Simulation summary

formula & symmetry & case & functional & remark & result \\
\hline
monoclinic Cu2Au2Ge & No. 12 & - & r2SCAN & - & Au quadrupolar coupling magnitude 153 MHz; maximum gold nuclear quadrupole resonance (NQR) frequency 80.0 MHz \\
Fe4Pd4Pt & I4/mmm & - & r2SCAN+SOC & - & orbital magnetic moment of iron with spins along c 0.066 μ_B; orbital magnetic moment of palladium with spins along c 0.032 μ_B; orbital magnetic moment of platinum with spins along c 0.111 μ_B; orbital magnetic moment of iron with spins along the a axis 0.067 μ_B; orbital magnetic moment of palladium with spins along the a axis 0.028 μ_B; orbital magnetic moment of platinum with spins along the a axis 0.128 μ_B \\
tetragonal lithium carbodiimide & No. 139 & T/K = 300 & r2SCAN & - & a-axis phonon thermal conductivity κ_ph 26 W/(m K); κ_L,b 26 W/(m K); κ_lat (c axis) 17 W/(m K) \\
trigonal YCuTe2 & No. 156 & copper-on-yttrium antisite defect (Cu_Y), Δμ at the growth limit of lowest defect ΔH_f & r2SCAN+rVV10 with HSE06 band edges & further charges may be stable & formation energy with the Fermi level at midgap 0.23 eV \\
SrCa3Si2 & Pmc21 & - & r2SCAN+SOC & The undoped crystal's own electrons and holes change the coefficient by 10 μV/K or more up to 10¹⁸ per cm³ at 600 K and up to 10¹⁹ at 900 K, and the second set's often at heavier doping and lower temperature too. Those values, of which some even have their sign reversed, hang on the gap, and on giving electrons and holes the same relaxation time. r2SCAN usually makes a gap too narrow. HSE06 gives these bands a gap of 0.81 eV & Seebeck coefficient α at 300 K without doping -484 uV/K \\
orthorhombic TaCoRuIr & No. 47 & - & r2SCAN & - & Ta quadrupolar asymmetry parameter η_Q 0.74; Co quadrupolar asymmetry parameter η_Q 0.67 \\
rhombohedral KNi(CO3)2 & No. 148 & - & r2SCAN & - & D_sw 74 meV Å²; A_exch 0.24 pJ/m \\
NbN/diamond(110) interface & - & - & r2SCAN & - & interfacial energy γ 4.80 J m-2 \\
LaRhPtAl2 & P4/nmm & - & r2SCAN & - & main component V_zz of the EFG tensor at Pt -3.02 ×10²¹ V/m²; Pt quadrupolar asymmetry parameter η_Q 0.00 \\
tetragonal ordered Hf0.5Zr0.5Fe & No. 123 & - & r2SCAN & - & mean spins by Hirshfeld partitioning (Fe) 1.18 μB \\
tetragonal La2Pt4ZnSb3 & No. 115 & - & r2SCAN & - & La quadrupolar asymmetry parameter η_Q 0.07 \\
tetragonal Fr2MnF4 & No. 139 & - & r2SCAN+SOC & - & orbital magnetic moment of manganese with spins along c 0.002 μ_B; Mn orbital magnetic moment (spin quantization axis along [110]) 0.002 μ_B \\